We ran r2SCAN+rVV10 shifted to the HSE06 gap on TlRhBr6 (C2/m) and found that its refractive index nearly perpendicular to (100) at a wavelength of 589 nm is 2.47, its b-axis refractive index at 589 nm is 2.74 and its principal refractive index at 589 nm (axis inclined 6° to c) is 3.19.
We ran DFT (r2SCAN) on LaZn$_3$Al (Cmme) and found that its elastic stiffness constant C$_{11}$ is 126 GPa, its elastic stiffness constant C$_{12}$ is 61.2 GPa, its elastic stiffness constant C$_{13}$ is 47.2 GPa, its elastic stiffness constant C$_{22}$ is 116 GPa, its elastic stiffness constant C$_{23}$ is 60.2 GPa and its elastic stiffness constant C$_{33}$ is 125 GPa.
When IrBi3 intermetallic (No. 204) is calculated with r2SCAN+rVV10, the formation energy is -0.05 eV/atom.
When TaMnRu2 (P4/mmm) is calculated with DFT (r2SCAN) (remark: metallic, and in good metals electrons carry most of the heat), the bulk-to-shear modulus ratio is 1.96, the longitudinal wave velocity is 5.71 km s⁻¹, the transverse speed of sound is 3.15 km s⁻¹, the v$_m$ is 3.51 km s⁻¹, the Debye temperature (Θ$_D$) is 427 K and the κ$_L$,min is 1.1 W/m·K.